Calculated properties

amorphous Ga-Zn oxide (Ga:Zn = 1:1), H on metal at an O vacancy holding one H (charge +1) / LAK on r²SCAN geometries (remark: such values missed their lab check, which had only other elements; a learned potential made the glass; some sites include a lasting rearrangement of the glass) / mean abs(C_Q) for ²H over 24 sites 0.073 MHz / smallest absolute ²H quadrupole coupling constant C_Q among 24 sites 0.048 MHz / largest ²H NMR quadrupolar coupling magnitude C_Q in a set of 24 sites 0.109 MHz / SD (1σ) of abs(C_Q) for ²H over 24 sites 0.015 MHz / site-averaged ²H quadrupolar coupling magnitude abs(C_Q) over 11 sites bonded to 1 Ga and 1 Zn 0.075 MHz / ⟨abs(C_Q)⟩ of ²H over 6 sites bonded to 2 Zn 0.076 MHz
amorphous Ga-Zn oxide (Ga:Zn = 5:1), Ga atom (neighbours O at 1.82, 1.86 and 1.88 Å; nearest metal Ga at 2.67 Å; 2.57 Å from the defect) with the most spin in its sphere at an O vacancy holding one H (charge 0; as H on metal; the missing O was bonded to 2 Ga and 1 Zn; nearest metals Ga at 1.8 Å, Zn at 2.0 Å, Ga at 2.2 Å, Ga at 2.6 Å and Ga at 2.8 Å) / r2SCAN meta-GGA (remark: a learned potential made the glass; it may ionize in a larger cell; this form is never the stable one in HSE06) / integrated s spin density within the atom's PAW sphere 0.089 electrons / on-site p spin magnetisation within the PAW radius 0.084 electrons / atomic d spin population ρ_d within the PAW radius 0.016 electrons
amorphous In-Ga-Zn oxide (In:Ga:Zn = 1:3:6), Ga atom (bonded to 4 O; 3.67 Å from the defect) at an O vacancy (charge +2; the missing O was bonded to 1 Ga and 3 Zn; nearest metals Zn at 2.2 Å, Ga at 2.3 Å, Zn at 2.5 Å, Zn at 2.6 Å and Ga at 3.1 Å) / r2SCAN meta-GGA (remark: not checked against measurements; a learned potential made the glass; includes a lasting rearrangement of the glass; without the cell's charged background, about 0.2 eV higher per unit of positive charge; with the core hole its sign may differ) / initial-state Ga 1s core-level binding energy shift relative to the Ga average in the defect-free film -0.07 eV / initial-state chemical shift of the Ga 1s XPS binding energy from the same atom's defect-free value -0.12 eV
HZO (Pc, No. 7), complex of a N atom occupying an O lattice site and a La atom occupying a Zr lattice site, polar orthorhombic phase, Hf and Zr in alternate (001) planes, charge +1, spin 1/2, on the O site with 2 Hf and 2 Zr at a mean 2.19 Å, about C1 symmetry, nucleus: Zr with 6 O at 1.97 to 2.25 Å and 1 N at 2.17 Å, 2.17 Å from the atom with the most spin / PBEsol on HSE06 geometries (remark: the isotropic part lacks core polarization) / b(⁹¹Zr) (axial hf coupling, A∥ = a + 2b) 0.28 MHz
InGaZnO4 (amorphous, surface OH: 6.9 nm⁻²), band of the bend of OH bonded to Ga and Hf (the lower in wavenumber of 2 such; one mode per cell) at the reacting site after the step O-H* + HfCl4 → O-HfCl3* + HCl, 1.2 nm² cell / r²SCAN+rVV10 (remark: not checked against measurements; one small patch, and a learned potential made the glass; the product may have lower forms) / per-cell infrared absorption intensity for light polarized normal to the surface 7.1 km/mol
reaction of HF2⁻ with Si(OH)3-CF3 in water that breaks the Si-C bond (cluster model of an as-made or post-plasma low-k film), 3 further explicit waters, etchant at 1 mol/L, associative path / r²SCAN-D4/SMD//B3LYP-D4 (remark: this method missed its lab check; the change with temperature is unreliable) / lg(k/s⁻¹) per bond from Eyring theory at 80 °C and c(etchant) = 1 mol/L 3.1
amorphous mixed oxide of indium, gallium and zinc in the atomic proportions 2:1:3, Zn atom (bonded to 4 O; 3.81 Å from the defect) at an O vacancy holding one H (charge -1; as H on metal; the missing O was bonded to 1 In and 2 Zn; nearest metals Zn at 1.2 Å, In at 1.8 Å, Zn at 2.0 Å, Zn at 3.2 Å and Zn at 3.3 Å) / LAK on r²SCAN geometries (remark: such values missed their lab check; a learned potential made the glass; it may ionize in a larger cell; metals trap two of the electrons, and in HSE06 such forms are almost never as stable as charge +1) / zinc-67 quadrupolar coupling C_Q 24.9 MHz
hexagonal titanium (P6_3/mmc, No. 194), Cu_Ti at the unstable stacking fault along the 1/3[-12-10] slip path on (10-10) / r2SCAN meta-GGA (remark: this method probably overstates the magnetism) / d_NN(Cu), site closest to fault plane 2.584 Å / Cu nearest-neighbour distance far from the fault plane 2.81 Å
amorphous In2O3, O atom (bonded to 4 In; to 3 In without the defect; 3.42 Å from the defect) at an O vacancy (charge +2; the missing O was bonded to 3 In; nearest metals In at 2.1 Å, In at 2.2 Å, In at 2.4 Å, In at 2.8 Å and In at 3.3 Å) / LAK on r²SCAN geometries (remark: such values missed their lab check; a learned potential made the glass) / oxygen-17 quadrupolar coupling C_Q 2.85 MHz
a-SiO2 functionalized with OH at 4.1 groups/nm², Cl atom (in Cl3Nb; bonded to Nb; accepting an H bond from O; Cl-Nb 2.34 Å; one of 2 alike) of the adsorbed product of the step O-H* + O-NbCl4* → (O)2NbCl3* + HCl (earlier: NbCl5 binds at O-H and loses Cl as HCl), coverage 0.69 per nm² / PBEsol ΔSCF on r²SCAN+rVV10 geometries (remark: its lab check passed, but had no case like this; one small patch, and a learned potential made the glass; the surface is metastable, as it has a lower form; the product may have lower forms) / E_B(Cl 2p3/2) (adsorbate-free surface E_vac = 0, calibrated to one experimental line) 205.27 eV
indium zinc oxide (amorphous, 5 In per 1 Zn), O atom (bonded to 4 In; 3.04 Å from the defect) at an O vacancy (charge +2; the missing O was bonded to 3 In; nearest metals In at 2.2 Å, In at 2.4 Å, In at 2.7 Å, Zn at 2.9 Å and In at 3.4 Å) / r2SCAN meta-GGA (remark: not checked against measurements; a learned potential made the glass; without the cell's charged background, about 0.2 eV higher per unit of positive charge; with the core hole its sign may differ) / initial-state O 1s core-level binding energy shift relative to the O average in the defect-free film 0.66 eV / initial-state chemical shift of the O 1s XPS binding energy from the same atom's defect-free value 0.20 eV
unmodified AlN (10-10) surface, ordered monolayer of the carboxylic acid C12H24O3 (R-COOH → RCOO* + H*, R = 11-hydroxyundecyl, H* on a surface anion), 3.24 molecules per nm², 1 per cell / rev-vdW-DF2 / n(gauche) for the tail bonds 0 per cell / average number of bonds to the surface 2 per molecule / average O–Al bond length (molecule–surface) 1.89 Å
hexagonal niobium disilicide (P6_222, No. 180), P bound to the Nb vacancy, P next to 4 Nb and 9 Si, host Si displaced off the lattice sites / PBEsol on rescaled r²SCAN geometries (remark: not checked against measurements) / interstitial P–vacancy binding energy without zero-point correction (positive = attractive) 2.69 eV / zero-point-corrected vacancy binding energy E_bind of interstitial P (ZPE from r2SCAN, positive when binding is favorable) 2.71 eV
reaction GeH4(g) + SiHCl3(g) → GeH3SiCl3(g) + H2(g) / r²SCAN-D4//ωB97X-D3(BJ) (remark: not checked against measurements) / heat of reaction ΔH at 298 K -7.2 kJ mol⁻¹
the reaction Ir(C2H4)(acac)* → Ir(acac)* + C2H4* on Ir(100), acac: acetylacetonate / r²SCAN+rVV10//rev-vdW-DF2 (remark: the same calculation in rev-vdW-DF2 missed its lab check) / forward barrier E_a,fwd, referenced to the adsorbed reactant 1.32 eV
P migration (inward) at PtSi(011) (Si termination), axes b < a < c, 1.3 P atoms/nm², from its most stable site on the surface to that up to 2.37 Å deep / BEEF-vdW + harmonic transition-state theory on rescaled rev-vdW-DF2 geometries and vibrations (remark: not checked against measurements; the saddle leads to a state with a displaced host atom) / log10 of the rate coefficient in 1/s at 200 °C -16.6 / log10 of the rate coefficient in 1/s at 300 °C -11.6 / log10 of the rate coefficient in 1/s at 400 °C -8.0
amorphous mixed oxide of indium, gallium and zinc in the atomic proportions 3:1:1, O atom (bonded to 3 In and 1 Zn at 2.16 to 2.22 Å), defect-free, quenched sample 5 / r²SCAN with semicore states (remark: such values missed their lab check; a learned potential made the glass) / oxygen-17 quadrupolar coupling C_Q -2.97 MHz
gaseous TiCl(OMe)3, name: chlorotrimethoxotitanium / binary-encounter-Bethe (BEB) theory on G0W0 levels//ωB97X-D3(BJ) (remark: not checked against measurements) / maximum total ionisation cross section by electron impact 21.5 Å² / energy of the electron-impact ionisation cross-section maximum 80 eV
hexagonal Ti2AlC (P6_3/mmc, No. 194), Cl bound to the Ti vacancy, Cl next to 3 Ti, one Al atom moved from its own site to a site of Ti / PBEsol on rescaled r²SCAN geometries (remark: not checked against measurements; the lone vacancy reconstructs, with one Al atom moved from its own site to a site of Ti) / interstitial Cl–vacancy binding energy without zero-point correction (positive = attractive) 3.58 eV / zero-point-corrected vacancy binding energy E_bind of interstitial Cl (ZPE from r2SCAN, positive when binding is favorable) 3.59 eV
zircon (ZrSiO4), Be atom occupying a Zr lattice site / DD-RSH-CAM / nearest-neighbour Be–O distance, charge state -1 1.54 Å / Δr(Be) from the lattice site, q = -1 1.25 Å / nearest-neighbour Be–O distance, charge state -2 1.56 Å / Δr(Be) from the lattice site, q = -2 1.20 Å
amorphous Ga2O3, O atom (bonded to 3 Ga at 1.82 to 2.13 Å), defect-free, quenched sample 8 / r²SCAN with semicore states (remark: such values missed their lab check; a learned potential made the glass) / oxygen-17 quadrupolar coupling C_Q 6.21 MHz
tetragonal Nb4N3 (I4/mmm, No. 139), H bound to the Nb vacancy, the lowest of the inequivalent Nb sites, H next to 5 Nb / r2SCAN meta-GGA / q_Bader(H) -0.63 e / hydrogen atomic volume V from Bader partitioning 6.3 Å3
surface reaction H2O2(ads) → 2 OH(ads) on Rh(111) with PF3 preadsorbed at a coverage of 3.0 nm⁻², 1.01 nm² cell / r²SCAN+rVV10//rev-vdW-DF2 (remark: the same calculation in rev-vdW-DF2 missed its lab check on clean surfaces' barriers; any barrier to entering the layer is left out; the slab's lower magnetic state isn't used) / apparent activation barrier, referenced to the gas-phase reactant -0.75 eV
amorphous In-Ga oxide (In:Ga = 1:1), O atom (neighbours Ga at 1.87 Å (which has 4 O), Ga at 1.92 Å (5 O), Ga at 2.01 Å (5 O)), defect-free, quenched sample 7, 1 eV broadening, energy scale calibrated to ZnO's measured peak / LAK with a full core hole on r²SCAN geometries (remark: such values missed their lab check; a learned potential made the glass) / O K-edge absorption onset at a cross section of 0.25 Mb 532.86 eV / spectral centroid E_c of the oxygen K-edge absorption in the range 528 to 548 eV 538.62 eV / photon energy of the 1st of 3 absorption maxima at the oxygen K edge 534.8 eV / absorption peak position E_peak at the O K edge (peak 2 of 3) 538.3 eV / O K-edge photoabsorption peak location (no. 3 of 3) 541.9 eV
rutile tin dioxide (P4_2/mnm, No. 136), Co atom occupying a Sn lattice site, charge -1, spin 2, about D2h symmetry / DD-PBE0 on HSE06 geometries / total cobalt spin population 3.24 electrons / total oxygen spin population 0.74 electrons / total tin spin population 0.01 electrons
K atom dissolved interstitially in amorphous Zr41Si11N48, relaxed from the largest voids, mean over sites / RPBE on r²SCAN geometries (remark: the same calculation in r2SCAN missed its lab check; a learned potential made the glass; some hops end in hardly any well; other atoms move most in some hops; single hops understate the barrier to diffusion) / lowest single-hop migration barrier 2.21 eV / saddle-point solution energy of the lowest-barrier hop vs. bulk K 3.44 eV
HfO2 + 6.25 at.% Nd (cation basis), orthorhombic Pbca, antipolar, with 1.56% of O sites empty to balance the dopant charge, clamped to the polar phase's (111) plane at +2% biaxial strain, in its own lowest orientation, one quasi-random Hf30Nd2O63 cell / r²SCAN+rVV10 / CN_eff(Nd) 7.1 / d_mean(Nd), bond length 2.390 Å / CN_eff(Hf) 6.6 / d_mean(Hf), bond length 2.139 Å / CN_eff(O) 3.3 / d_mean(O), bond length 2.145 Å
trigonal Ni2Al3 (P-3m1, No. 164), P bound to the Ni vacancy, P next to 8 Al and 3 Ni / r2SCAN meta-GGA (remark: not checked against measurements) / interstitial P–vacancy binding energy without zero-point correction (positive = attractive) 0.99 eV / vacancy trapping energy of interstitial phosphorus with zero-point correction (positive when trapping is favorable) 1.00 eV
cubic Al8SbAs7 (F-43m, No. 216), Ti interstitial, an ordered alloy / DD-RSH-CAM (remark: a lower state may be missing; this method missed its lab check on levels) / zero-phonon line for electron capture in charge state +2 1.00 eV / Franck–Condon shift for electron capture at charge +2 0.14 eV / ⟨ħω⟩ (e⁻ capture, initial q = +2) 41 meV / Huang–Rhys factor (lower bound) for electron capture in the +2 charge state 3.4 / classical barrier for electron capture by multiphonon emission at a center of charge +2 1.37 eV / PL peak position for radiative electron capture by the +2 charge state 0.87 eV
β-Si3N4(0001) slab with 6.0 NH2 and 6.0 NH surface sites per nm², reaction Ga-N-H* + TiCl4 → Ga-N-TiCl3* + HCl (next cycle's ligand exchange; following N-H* + GaMe3 → N-GaMe2* + CH4 and then N-GaMe2* + NH3 → N-GaMe(NH2)* + CH4 and then N-GaMe(NH2)* + NH3 → N-Ga(NH2)2* + CH4; the grafted Ga is bonded to one N and one NH2 of the surface), 1.50 nm² cell / rev-vdW-DF2//r²SCAN+rVV10 (remark: r2SCAN+rVV10 missed its lab check on barriers; a higher saddle may lie on the way; the path ends above the lowest product, and the step's own rise may be far lower) / effective activation barrier E_eff (maximum height of any state above any preceding state, desorption included) 1.76 eV
α-tellurium dioxide, Ir atom occupying a Te lattice site / r²SCAN with HSE06 band edges (remark: spin-orbit coupling matters here, and is left out; less sure for a partly filled d or f shell; the host's gap may be too narrow) / (−/3−) transition level above the valence band 2.75 eV / (−/3−) transition level below the conduction band 1.42 eV
α-aluminum oxide, complex of a Zr atom occupying an Al lattice site and a C atom occupying an O lattice site, charge 0, spin 1/2, about C1 symmetry, nucleus: Al with 5 O at 1.83 to 2.07 Å and 1 C at 1.94 Å, 1.94 Å from the atom with the most spin / HSE06 hybrid DFT / ²⁷Al nuclear quadrupole coupling constant (NQCC) -11.8 MHz / η 0.40 / atomic spin population (Voronoi partitioning) 0.009 electrons / PAW-sphere s spin population of the atom -0.003 electrons / spin-up minus spin-down p occupation in the atom's PAW sphere -0.001 electrons / N_d↑ − N_d↓ in the atom's PAW sphere 0.004 electrons